Simulation summary

| Formula | Space group | Method | Result |
|---|---|---|---|
| cubic SrF2 | Fm-3m | r2SCAN meta-GGA | nearest neighbours (Sr–F) 2.51 Å |
| Cs3FO | P21/m, No. 11 | r2SCAN+rVV10 | nearest neighbours (Cs–O) 2.58 Å; nearest neighbours (Cs–F) 2.82 Å |